Calculated properties

Ta3WSe8 (Cm), sheet, 2 layers by WC => work function Φ 5.40 eV
Heusler Co2MnGa, (110) slab, thickness t = 8.0 Å by DFT-r2SCAN (remark: doubtful) => work function Φ 4.70 eV
AgCu8 (R-3), (10-11) surface, 7.6 Å film by DFT-PBEsol => work function Φ 4.48 eV
MnFeNi2 (R3m), (11-20) slab, thickness t = 7.3 Å by DFT-r2SCAN (remark: doubtful) => work function Φ 3.97 eV
Zr2TiNi (P4mm), (110) surface, 6.5 Å film by DFT-r2SCAN => work function Φ 3.71 eV
Au5In (P2/m), (110) surface, 11.4 Å film by DFT-HSE06 (remark: doubtful: the cells may differ in a second way, such as a distortion that only some of them made, so their differences needn't come from the stated change) => work function Φ 4.69 eV
Ti3Pd4In2 (P-3m1), (10-10) slab, thickness t = 11.5 Å by DFT-r2SCAN => work function Φ 4.20 eV
B2 ScPt (Pm-3m), (110) surface, 11.5 Å film by rev-vdW-DF2 => work function Φ 3.80 eV
Zr8Cu (I4/mmm), (001) slab, thickness t = 6.3 Å by DFT-r2SCAN => work function Φ 3.63 eV
YPtP (P-6m2), (11-20) slab, thickness t = 8.2 Å by DFT-r2SCAN => work function Φ 3.90 eV
ScPt2Zn (P4/mmm), (110) slab, thickness t = 4.7 Å by DFT-HSE06 => work function Φ 4.09 eV
MgAgCu2 (I4/mmm), (100) slab, thickness t = 7.7 Å by DFT-PBEsol (remark: doubtful: the k-mesh, or the interpolation on it, may be too coarse) => work function Φ 4.06 eV